| Compound | Space group | experimental value | Method | Formation energy [eV per atom] |
|---|---|---|---|---|
| SrCa₃Al₃Si₅ | P3m1, No. 156 | - | r2SCAN | -0.42 |
| Ba6Mn5O13 | C2 | - | r2SCAN | -2.52 |
| SrPd3O4 | Pm-3n | - | r2SCAN | -1.31 |
| CsPbAs | P6₃mc, No. 186 | - | r2SCAN+rVV10 | -0.48 |
| Ta6O5N2 | I4/mmm | - | r2SCAN | -1.95 |
| Na₃Li₃Fe₂F₁₂ | Ia3̄d, No. 230 | - | r2SCAN | -2.94 |
| GaAl(BO₃)₂ | R3̄, No. 148 | - | r2SCAN | -2.65 |
| Cs₄NbInP₄ | I222, No. 23 | - | HSE06 | -0.56 |
| CrTaO₄ | P4₂/n, No. 86 | - | r2SCAN+U | -2.78 |
| Cu₂ZnSnO₄ | C2/m, No. 12 | - | HSE06 | -1.18 |
| ordered chalcopyrite ZnSnP₂ | - | formation enthalpy = -86.6 kJ/mol | HSE06 | -0.26 |
| CuAuSiTe3 | Cc | - | r2SCAN | -0.06 |
| Ag₂VO₂(AsO₄) | P1̄, No. 2 | - | r2SCAN+rVV10 | -1.46 |
| Te₂O₅ | P2₁/c, No. 14 | - | HSE06 | -0.86 |
| Ni₃ZnGa₂ | P6/mmm, No. 191 | - | r2SCAN | -0.29 |
| Ba₂PtSi | Cmcm, No. 63 | - | r2SCAN | -0.69 |
| InMo₃S₃ | P6₃/m, No. 176 | - | r2SCAN | -0.61 |
| Na2MgNbS2F3 | P-6m2 | - | r2SCAN | -2.52 |
| LiAg₃Si₂O₆ | P2₁, No. 4 | - | r2SCAN+rVV10 | -1.83 |
| MgSb₂Te₄ | R3̄m, No. 166 | - | vdW-DF-cx | -0.32 |
| AgRh2Ir3As4Te8 | P-3 | - | r2SCAN+rVV10 | -0.34 |
| Li₂CaTiO₄ | I4̄2m, No. 121 | - | HSE06 | -2.80 |
| Cu6ThO8 | Fm-3m | - | r2SCAN+U | -1.39 |
| Lu₃ZrN₄ | C2/m, No. 12 | - | r2SCAN | -2.06 |